Computed values

Within hybrid DFT (HSE06), tantalum-site antimony in A15 Ta3Sn (1 in 24) is found to have a density of states N(E) averaged over approximately E_F ± 0.4 eV of 0.552 states/eV per atom.
Within DFT-PBEsol, triclinic Ge5Si2C9 (space group P1) is found to have a density of states N(E) averaged over approximately E_F ± 0.4 eV of 0.163 states/eV per atom.